LiZrRhSn (F-43m)
functional: MS2
CBM effective mass: 2.59 mₑ

Ta2Ru (P-3m1, trigonal)
functional: SevenNet-l3i5 (machine-learned potential)
relative energy vs. the I4/mmm polymorph: 82.40 meV/atom

ZrIr (Cmcm, orthorhombic)
functional: PBEsol
calculated band gap: 0.00 eV

CaCoMnGe2 (I-4m2), +1% biaxial strain in the (001) plane
functional: PBEsol+DMFT
maximum long-time d-shell magnetic moment in the paramagnetic phase: 2.266 Bohr magnetons
maximum instantaneous local moment of a d shell: 2.797 Bohr magnetons

Ni2InF8 (C2/m, monoclinic)
functional: LDA
remark: not the ground state
net magnetic moment μ: 0.24 Bohr magnetons per atom

Cu2Ni3Sn2 (R-3m, rhombohedral)
functional: HISS+SOC
cell volume per atom: 13.7 Å³/atom

Sn7S2Se2Te3 (R-3m, rhombohedral)
functional: PBEsol
cell volume per atom: 27.4 Å³/atom

AsFCl2 (Cm, monoclinic)
functional: r2SCAN+D3(BJ)
remark: doubtful: it relaxed to a cell whose proportions differ from the given one's by over 8%
formation energy per atom: -1.31 eV per atom

ZrAuCuAl (F-43m, cubic), constrained to the ZrNiCuAl lattice
functional: rSCAN
remark: doubtful
average Fermi velocity: 6.924 10⁵ m/s

ZrTaHf2 (Fm-3m, cubic)
functional: PET-OMAD-S (machine-learned potential)
remark: without LO-TO splitting
ω_max(Γ): 148 cm^-1

K2MgC2O6 (R-3m)
functional: TPSS
calculated band gap: 4.34 eV

wurtzite AlAs (P6_3mc, hexagonal), [0001] axis strained uniaxially by -1.2%
functional: HSE06
calculated band gap: 2.39 eV
measured: unstrained AlAs (F-43m): band gap = 2.2 eV (298 K)

MoVSi (P4/nmm)
functional: PBEsol+SOC
remark: doubtful: it includes the strain energy of another functional's geometry
formation energy per atom: -0.42 eV per atom

ZrTa3Cr8 (P-4m2, tetragonal)
functional: PET-OMat-S (machine-learned potential)
Voigt–Reuss–Hill shear modulus: 76.86 GPa
Young's modulus (Voigt–Reuss–Hill average): 207.2 GPa
single-crystal elastic constant C11: 333.3 GPa
single-crystal elastic constant C12: 165.8 GPa
single-crystal elastic constant C13: 181.2 GPa
single-crystal elastic constant C33: 317.3 GPa

Ca2CdSe3 (Immm)
functional: LDA
θ_D^el: 204.4 K

Nb2GaC MAX phase (P63/mmc), +2.4% biaxial strain in the (11-20) plane, other dimensions held
functional: r2SCAN+D3(BJ)-ATM
mean density of states in a window of roughly ±0.2 eV centred on E_F: 0.438 states/eV per atom
strain energy per atom: 22.12 meV/atom
mean in-plane stress σ_∥ (positive = tensile): 9.713 GPa